First-principles data

compound & space group & theory & result \\
\hline
C3H10Cl5Hg2N & #2 & r2SCAN+rVV10 shifted to the HSE06 gap & n(589 nm) at 10° from the a axis 1.73; principal index of refraction at λ = 589 nm with vibration direction 29° from c 1.77; refractive index at 589 nm in a direction 14° from the b axis 1.87 \\
MgRuF6 & #148 & r2SCAN shifted to the HSE06 gap & n(E ⊥ c) at 589 nm 1.64; refractive index at 589 nm for light polarized along c 1.66 \\
PbPdUO6 & P-31c & r2SCAN shifted to the HSE06 gap & n(E ⊥ c) at 589 nm 2.88; refractive index at 589 nm for light polarized along c 2.73 \\
Li3AsSe4 & #31 & r2SCAN shifted to the HSE06 gap & na(589 nm) 2.42; n (E ∥ b, λ = 589 nm) 2.48; refractive index at 589 nm for light polarized along c 2.45 \\
K2BaPuO4 & #10 & r2SCAN shifted to the HSE06 gap & principal index of refraction at λ = 589 nm with vibration direction 40° from c 1.78; n (E ∥ b, λ = 589 nm) 1.88; n(589 nm) at 19° from the a axis 1.95 \\
Sr2NbWN5 & Cmc21 & r2SCAN shifted to the HSE06 gap & na(589 nm) 2.85; n (E ∥ b, λ = 589 nm) 2.72; refractive index at 589 nm for light polarized along c 2.46 \\
BaSr(CN2)Cl2 & #8 & r2SCAN shifted to the HSE06 gap & n (E ∥ b, λ = 589 nm) 1.69; principal index of refraction at λ = 589 nm with vibration direction 25° from c 1.70; n(589 nm) at 18° from the a axis 1.94 \\
C5H6OS & P21/c & r2SCAN+rVV10 shifted to the HSE06 gap & n (E ∥ b, λ = 589 nm) 1.74; principal index of refraction at λ = 589 nm with vibration direction 24° from c 1.78; n(589 nm) at 40° from the a axis 1.91 \\
BiNpO4(OH)2 & #2 & r2SCAN shifted to the HSE06 gap+SOC & refractive index at 589 nm in a direction 52° from the b axis 2.17; n(589 nm) at 32° from the a axis 2.49; principal index of refraction at λ = 589 nm with vibration direction 38° from c 2.71 \\
CoTa2O6 & #150 & r2SCAN+U shifted to the HSE06 gap & n(E ⊥ c) at 589 nm 2.29; refractive index at 589 nm for light polarized along c 2.38 \\
LiCeOSe & P4/nmm & r2SCAN shifted to the HSE06 gap & n(E ⊥ c) at 589 nm 2.17; refractive index at 589 nm for light polarized along c 2.13 \\
BaTm2CuO5 & #62 & r2SCAN shifted to the HSE06 gap & na(589 nm) 2.08; n (E ∥ b, λ = 589 nm) 2.07; refractive index at 589 nm for light polarized along c 1.97 \\
IrAsCl2 & #156 & r2SCAN+rVV10 shifted to the HSE06 gap & n(E ⊥ c) at 589 nm 2.79; refractive index at 589 nm for light polarized along c 2.57 \\
Tl6PbBr8 & #148 & r2SCAN+rVV10 shifted to the HSE06 gap & n(E ⊥ c) at 589 nm 2.34; refractive index at 589 nm for light polarized along c 2.35 \\
NaAcOsO6 & #149 & r2SCAN shifted to the HSE06 gap & n(E ⊥ c) at 589 nm 2.75; refractive index at 589 nm for light polarized along c 2.91 \\
MgCdO2 & R-3m & r2SCAN shifted to the HSE06 gap & n(E ⊥ c) at 589 nm 2.01; refractive index at 589 nm for light polarized along c 2.09 \\